Calculated properties

a rearranged form of amorphous SiO2 with free OH, after adsorbing 0.7 HF per nm², 1.45 nm² cell; rev-vdW-DF2//r2SCAN+rVV10 (remark: a rebuilt layer, which a real surface needn't reach; one patch of a glass that a learned potential made); shift of the vacuum level from the unmodified surface (against the potential deep in the slab) 0.43 eV
aqueous-phase H₂O₂ oxidation of the Si-H bond in SiHF₂-H, microsolvated by 3 additional H2O, c(etchant) = 1 mol/L, oxidation in multiple steps; LC-ωPBE-D3(BJ)/SMD//B3LYP-D4 (remark: this method missed its lab check); Gibbs energy barrier at 25 °C (largest rise from the reactants or any minimum reached first) 99.2 kJ/mol; log10 of the Eyring rate per bond in s⁻¹ (25 °C, 1 mol/L of etchant) -4.6
ABC-type thermal Ru ALD on Ru(0001) (A = Ru(C₆H₆)(chd), B = CH₃CH₂I, C = H₂), doses: 10 Pa for 2 s then 100 Pa for 10 s then 100 Pa for 10 s, with 5 s purges, chd: 1,3-cyclohexadiene; a mean-field microkinetic model on RPBE//rev-vdW-DF2 (worse than guessing on published processes) (remark: this model missed its lab check; the model has no sink for the precursor's carbon, so any that stays limits growth; no growth of Ru, with solid C favoured; that may be false, as this functional puts deposition too far uphill); net Ru growth per cycle (100 °C) 0.00 atoms/nm²; net Ru growth per cycle (200 °C) 0.00 atoms/nm²; net Ru growth per cycle (300 °C) 0.00 atoms/nm²; net Ru growth per cycle (400 °C) 0.00 atoms/nm²
silicon nitride wet-etch step in which H2O cleaves the Si-N bond of the model cluster Si(NH₂)F₂-NHSiH₃ in aqueous solution, microsolvated by 3 additional waters, in pure water, associative channel; ωB97M-V/C-PCM//B3LYP-D4 (remark: this method missed its lab check); Gibbs energy of the reactant complex relative to the separated reactants (25 °C) 22.7 kJ/mol; Gibbs energy of the first transition state relative to the separated reactants (Si-O forms, 25 °C) 41.9 kJ/mol; Gibbs energy of the first intermediate relative to the separated reactants (adduct, 25 °C) 25.9 kJ/mol; Gibbs energy of the second transition state relative to the separated reactants (H transfer, 25 °C) 46.5 kJ/mol; Gibbs energy of the second intermediate relative to the separated reactants (adduct, 25 °C) 43.6 kJ/mol; Gibbs energy of the third intermediate relative to the separated reactants (adduct, 25 °C) -31.4 kJ/mol